When K$_2$Li$_4$SbAs in Pmm2 (+2.25% biaxial strain parallel to (001), zero out-of-plane strain) is calculated with PBEsol+D3(BJ), the calculated band gap is 0.93 eV.